DFT results

Calculations on iodine transfer from SiClI<sub>2</sub>* to the Sc/Si-terminated ScSi(010) surface (c < a < b axis convention) to give SiClI* and I* with RPBE//rev-vdW-DF2 (remark: further bonds break past the saddle) yield a forward barrier E<sub>a</sub>,fwd, referenced to the adsorbed reactant of 0.06 eV. Calculations on the reaction Rh(EtCp)(chd)* + H* → Rh(chd)* + EtCpH* on Rh(211) precovered with 11.2 H per nm² (1.78 nm² cell, EtCpH: 1-ethylcyclopentadiene, chd: 1,3-cyclohexadiene) with harmonic transition-state theory on r²SCAN+rVV10//rev-vdW-DF2 (remark: the same calculation in rev-vdW-DF2 missed its lab check on clean surfaces' barriers; an earlier saddle may be higher; the slab's lower magnetic state isn't used; may be too fast, as any rise to the separated fragments isn't counted) yield a log10 of the forward rate constant in s⁻¹ at 200 °C, per site at unit coverages of 5.7, a log10 of the forward rate constant in s⁻¹ at 300 °C, per site at unit coverages of 7.2 and a log10 of the forward rate constant in s⁻¹ at 400 °C, per site at unit coverages of 8.3. With r²SCAN+rVV10, we obtain for the reaction Si-N + H2 → Si-H + H-N of one molecule with one Si-N bond in amorphous Hf2Si2O5N2 (at one 1.74 Å bond picked as typical, with the attacked Si bonded to 1 O and 3 N, and the leaving N to 2 Si and 1 Hf at angles of 91° and 138° to the bond, in the product) (remark: a learned potential made the glass; the attacked bond doesn't fully break) an atoms-in-molecules (AIM) charge on the Si undergoing attack of 3.04 e, an AIM charge on the departing nitrogen atom of -1.84 e, a q<sub>Bader</sub>(attacking H of the molecule) of -0.70 e and a transferred-H Bader charge of 0.42 e. With hybrid DFT (HSE06), we obtain for the complex formed by a Ge dopant on an Al site and the N self-interstitial in aluminum nitride (charge +1, spin 1/2, about Cs symmetry, nucleus: N with 1 N at 1.34 Å and 3 Al at 1.85 to 2.22 Å, part of the defect, 1.34 Å from the atom with the most spin) an isotropic hyperfine parameter A<sub>iso</sub> of ¹⁴N of 5.16 MHz, an axial part b of the ¹⁴N hyperfine interaction (A∥ = a<sub>iso</sub> + 2b) of 16.1 MHz, a ¹⁴N quadrupole coupling constant e²qQ/h of -4.81 MHz, an electric field gradient asymmetry parameter of 0.67, a ∫(ρ↑ − ρ↓) dV over the atom's Voronoi cell of 0.261 electrons and a l = 0 projected spin population in the atom's PAW sphere of 0.005 electrons. With PBEsol on HSE06 geometries, we obtain for a Hg dopant on a Si site in alpha-quartz silica (charge +1, spin 3/2, about C1 symmetry, nucleus: Si with 4 O at 1.59 to 1.67 Å, 1.67 Å from the atom with the most spin) (remark: a lower, rearranged state exists; the ground state is unsure; the isotropic part lacks core polarization) an isotropic part of the ²⁹Si hyperfine tensor of 12.8 MHz and an anisotropic ²⁹Si hyperfine constant b (A∥ = a + 2b) of -0.41 MHz. Calculations on the dissociation of adsorbed CH<sub>3</sub>CH<sub>2</sub>OH into adsorbed CH<sub>3</sub>CH<sub>2</sub>O and H on the Ru(0001) surface precovered with 1.9 MeCp ligands per nm² (1.59 nm² surface supercell) with r²SCAN+rVV10//rev-vdW-DF2 (remark: the same calculation in rev-vdW-DF2 missed its lab check on clean surfaces' barriers) yield a forward barrier E<sub>a</sub>,fwd, referenced to the adsorbed reactant of 0.56 eV and a reverse activation barrier from the separately adsorbed products of 1.42 eV. Calculations on Ta(CH<sub>3</sub>)<sub>3</sub>Cl adsorbed on the C<sub>2</sub>H<sub>5</sub>-precovered Al-terminated Al<sub>3</sub>Ta(110) surface (2.9 C<sub>2</sub>H<sub>5</sub>/nm²) (1.4 nm² surface supercell) with RPBE//rev-vdW-DF2 (remark: the same calculation in rev-vdW-DF2 missed its lab check on clean surfaces) yield a formation energy relative to Ta(s), CH<sub>4</sub>(g), HCl(g) and H<sub>2</sub>(g) of 2.28 eV and a shift in adsorption energy vs. the clean surface (positive if weaker) of 0.73 eV. With r²SCAN+rVV10//rev-vdW-DF2, we obtain for the elementary step SiCHCH<sub>2</sub>* → CH<sub>2</sub>CH* + Si* on the Al/Cu-terminated η2-CuAl(001) surface, with cell axes ordered b < c < a (remark: the same calculation in rev-vdW-DF2 missed its lab check) a forward barrier E<sub>a</sub>,fwd, referenced to the adsorbed reactant of 0.58 eV. With HISS + one-dimensional multiphonon theory with HSE06 coupling, we obtain for the complex formed by a Sn dopant on an In site and a missing In atom in bixbyite indium oxide in #206 (In sites: CN = 6 to O, d<sub>avg</sub> = 2.18 Å, and CN = 6 to O, d<sub>avg</sub> = 2.19 Å, M = 1 μB (q = -1), 0 μB (q = -2), metastable at q = -2) (remark: one charge is never the lowest (negative U); such values missed their lab check badly, and real capture can be far faster) a direct MPE electron capture cross section at 300 K (initial charge -1) of 6.7e-17 cm². With DFT (r2SCAN), we obtain for the Mn_Cu substitutional defect at the Σ5(310)[001] STGB in fcc Cu (40-site bicrystal (narrowest width 3.6 Å, GBs 12 Å apart) with one Mn per 0.20 nm² of GB, stretched normal to the GB plane at 0 K with the lateral cell vectors frozen) (remark: not checked against measurements; usually a few % past an instability) a σ<sub>ideal</sub> (peak normal tensile stress) of 19.0 GPa. With r²SCAN with half a core hole, we obtain for an O atom (neighbours Ga at 1.91 Å (which has 4 O), Ga at 1.91 Å (4 O), In at 2.33 Å (5 O), In at 2.42 Å (6 O)) in InGaZnO<sub>4</sub> (amorphous, low density, 5.24 g/cm³) (quenched, defect-free, sample ID 5, 1 eV broadening applied, energy calibrant: measured ZnO peak) (remark: such values missed their lab check; a learned potential made the glass) an O K-edge absorption onset at a cross section of 0.25 Mb of 532.39 eV, an intensity-weighted mean energy of the O K-edge absorption (528–548 eV) of 538.74 eV, an E<sub>peak</sub> (O K-edge XAS, peak 1 of 2) of 534.4 eV and an absorption peak position E<sub>peak</sub> at the O K edge (peak 2 of 2) of 538.7 eV. Calculations on the band of the skeletal bend at CH bonded to two C and Ru (mixed with the antisymmetric Ru-C stretch of CH bonded to two C and Ru; 2 modes per cell) at the reacting site after the step RuCp2 → Ru(C5H5)* + C5H5* on Ir(111), with a quarter layer of O in fcc hollows (2×2) (1.0 nm² cell) with DFT-PBEsol (remark: such values missed their lab check in r2SCAN+rVV10; the product may have lower forms) yield an intensity-weighted mean harmonic frequency of 568 cm⁻¹. Calculations on a single Bi adatom on Pd(111) with transition-state theory on RPBE with PBEsol's prefactor (remark: the same calculation in r2SCAN+rVV10 missed its lab check on barriers; the slab's magnetism may be an artefact; only a scale, as the barrier is under 3 kT) yield a jump rate per path along the easiest diffusion direction at 250 °C of 1.5e+11 s⁻¹ and a jump rate per path along the easiest diffusion direction at 400 °C of 2.5e+11 s⁻¹. Calculations on F on O's site next to Ga on Mg's site in MgO in Fm-3m (charge 0, atom: F with 5 Mg at 1.86 to 2.22 Å, part of the defect) with DFT (r2SCAN) yield a ground-state Bader charge of F of -0.95 e. With PBEsol + Landauer transport, we obtain for B at the Σ3 (112)[1-10] symmetric tilt grain boundary (coherent twin) in bcc W (interstitial, 8.13 solute atoms per nm²) (remark: the same calculation in r2SCAN missed its lab check on pure metals' clean boundaries; may not be converged) a change in specific resistance relative to the clean grain boundary of 0.281 fΩ m², a resistance-area product of 1.24 fΩ m², a 1 − T̄ (T̄ = mean electron transmission probability) of 53.4 % and a ballistic Landauer conductance per unit area of 0.4292 ×10¹⁵ S/m². With r²SCAN on r²SCAN+rVV10 geometries, we obtain for a Ti atom (in C7H11NTi; bonded to N and 5 C, and to 2 O of the surface) of the adsorbed product of the step O-H* + O-Ti(C5H5)(NMe2)2* → (O)2Ti(C5H5)(NMe2)* + HNMe2 (earlier: TiCp(NMe2)3 binds at O-H and loses NMe2 as HNMe2) on hydroxyl-covered anatase TiO<sub>2</sub>(001) with a terminal OH density of 4.7 × 10¹⁴ cm⁻² (adsorbate coverage of 0.78 per nm²) (remark: the real surface's full reconstruction is left out; the product may have lower forms) a ground-state Bader charge of Ti of 2.07 e, a Q<sub>Bader</sub> of Ti (final state, incl. core-hole charge) of 1.82 e and a Bader electron gain ΔN of the adsorbate in response to core ionization (overestimates the transferred charge) of 0.46.